trirutile Bi₂MgO₆
functional: HSE06
calculated Eg: 1.04 eV
experiment: band gap = 1.61 eV (trirutile)

CuSe2O5 [C2/c]
functional: GGA-PBE
calculated Eg: 0.82 eV

ZrNF [P3m1]
functional: rev-vdW-DF2
calculated Eg: 3.18 eV

Sr₂OsIr₃ [P6₃/mmc]
functional: r²SCAN
calculated Eg: 0.00 eV

Sr₂SbI [R-3m]
functional: HSE06
calculated Eg: 1.81 eV

SbSI [R-3m]
functional: HSE06
calculated Eg: 1.73 eV
experiment: SbSI (phase not stated): band gap = 1.8 eV (indirect, microrods)

LiAlS₂ [I-42d]
functional: r²SCAN
calculated Eg: 4.04 eV

TmAgTe₂ [P6₃mc]
functional: HSE06
remark: 4f levels left out
calculated Eg: 1.71 eV

Dy₃Si₂O₆Cl₅ [C2/m]
functional: r2SCAN+rVV10
remark: 4f levels left out
calculated Eg: 5.26 eV

wurtzite-stannite Cu₂ZnGeS₄ [Pmn2₁]
functional: HSE06
calculated Eg: 1.82 eV
experiment: band gap = 2.04 eV (orthorhombic)

Al₃BN₄ [Pm]
functional: r²SCAN
calculated Eg: 4.88 eV

NaAgCl4 [P21/c]
functional: HSEsol
calculated Eg: 2.17 eV

BeSiF₆ [Fm-3m]
functional: HSE06
calculated Eg: 10.52 eV

Mg₂Cu₂ZnSi [Ama2]
functional: r²SCAN
calculated Eg: 0.00 eV

Zr₅SiSb₃ [P6₃/mcm]
functional: r²SCAN
calculated Eg: 0.00 eV

TeSe2 [P-3m1]
functional: r2SCAN+rVV10
calculated Eg: 0.14 eV

MgNi₃O₄ [Pm-3m]
functional: r²SCAN
calculated Eg: 2.44 eV

SrLu2O2F4 [P21/c]
functional: HSE06
calculated Eg: 6.45 eV

Cs₂CuAs [Cmcm]
functional: HSE06
calculated Eg: 1.72 eV

Li₃AlSiO₅ [Cm]
functional: HSE06
calculated Eg: 7.53 eV

Ca₂Zn₂P₂Te [R-3m]
functional: DD-r2SCANH with spin-orbit coupling
calculated Eg: 1.43 eV

PtAs2 [Pa-3]
functional: HSE06 with spin-orbit coupling
calculated Eg: 0.69 eV
experiment: band gap = 0.8 eV (thermal gap)

antifluorite Na₂Se
functional: DD-r2SCANH with spin-orbit coupling
calculated Eg: 4.03 eV

CsLi₃Hg₂S₄ [Cmme]
functional: HSE06
calculated Eg: 2.37 eV